{"compound": "amorphous SiO2 with 4.1 OH per nm²", "system": "reaction O-H* + MoCp2H2 → O-MoH2(C5H5)* + CpH (MoCp2H2 = bis(cyclopentadienyl)dihydridomolybdenum), 1.45 nm² cell", "method": "optB88-vdW//r²SCAN+rVV10", "remark": "r2SCAN+rVV10 missed its lab check on barriers; one patch of a glass that a learned potential made; the reference surface relaxed to a lower form; the slab has a lower form", "transition-state level, with the zero of energy at the separated reactants [eV]": -0.34}